Calculated properties

Calculations on tetragonal Zr2Si(100) in I4/mmm, No. 139 (thickness t = 9.7 Å) with HSE06 yield a WF of 3.54 eV.
With MS1, we obtain for trigonal MoTi5C4Si2 in P3m1, No. 156 an average DOS within approximately ±0.4 eV of the Fermi level of 0.298 states/eV per atom.
Calculations on an arsenic substitutional on gallium (As(Ga)) in hexagonal GaInO3 (1 of 6 replaced) with HSE06 yield an a of 3.346 angstrom, a lattice parameter c of 12.14 angstrom, an avg. dopant–NN distance (5 neighbors) of 2.051 angstrom and a ΔV/V (per-atom volumes) of 2.229 %.
Calculations on a neutral iodine vacancy defect (v(I)) (site 2 of 4) in a sheet of ordered Zr0.5Ti0.5I2 (36-atom simulation cell) with PBEsol yield an E_vac − E_VBM of 3.95 eV.